First-principles data

According to HSE06 hybrid DFT, KGaTe2 (I4/mcm, tetragonal) has a calculated energy band gap of 1.36 eV.
At the r2SCANh level, Ta7V7WPoO40 (Cm, monoclinic) shows a calculated energy band gap of 3.47 eV.
At the HSE06 hybrid DFT level, HfTi2O6 (Fddd, orthorhombic) shows a calculated energy band gap of 4.02 eV.
At the HSE06 hybrid DFT level, Hf2N2Po (C2/c, monoclinic) shows a calculated energy band gap of 1.46 eV.
Experiment gives SnO2 (P42/mnm) a band gap of 3.5 eV (approximate). At the G0W0 with spin-orbit coupling level, SnO2 (Pbcn, orthorhombic) shows a calculated energy band gap of 3.59 eV.
According to HSE06 hybrid DFT, CsMgSiTe3 (P21/c) has a calculated energy band gap of 2.75 eV.
At the r2SCAN meta-GGA level, TiMnP (Pnma, orthorhombic) shows a calculated energy band gap of 0.00 eV.
According to HSE06 hybrid DFT, Sc4As2S3 (P-3m1, trigonal) has a calculated energy band gap of 0.70 eV.